crystal  space group  method  remark  calculated VBM–CBM gap [eV]  measured
LiAlW2Si3N8  Pm  r²SCAN  -  1.72  -
BaSe2  Cmce  HSE06+D3  -  2.29  -
LiLuF4  P21/c  HSE06  -  9.46  LiLuF4 (scheelite, I41/a): band gap = 10.4 eV (single crystal)
Dy2Pt2Pb  P4/mbm  r²SCAN  4f levels left out  0.00  -